GaAlAsSb in P3m1, (11-20) surface, 10.6 Å film; MACE-MPA-0 (machine-learned potential); surface energy γ 0.42 J m-2
ScAlO$_{3}$(11$\bar{2}$0) slab in R3c, 7.6 Å thick layer; PBE; conduction band minimum below the vacuum level 2.87 eV
TiS$_{3}$, two-dimensional crystal; LDA; ionization energy 5.54 eV
PtTe in R$\bar{3}$m; PBE; DOS near E$_{F}$ (about ±0.4 eV) 0.449 states/eV per atom
Ni$_{2}$Cu$_{3}$ in C2/m; EAM (force field); volume per atom 11.6 Å³ per atom
Fe in Fm-3m, (110) surface, 8.4 Å film; PW91 (remark: doubtful); calculated band gap E$_{g}$ 0.00 eV [experiment: bulk Fe (Im-3m): band gap 0 eV (a metal, no gap)]
WS$_{3}$ in Pm$\bar{3}$m, substitutional Nb on the W site (Nb$_{\mathrm{W}}$), 1-in-8 replacement; PBEsol (remark: doubtful); energy of substitution -1.26 eV
Mg$_{2}$GeHfO$_{6}$ in R3, substitutional Al on the Hf site (Al$_{\mathrm{Hf}}$), 1-in-4 replacement; PBEsol; net magnetic moment of the simulation cell (spin only) 1 μ_B; maximum atom-resolved spin moment 0.116 μ_B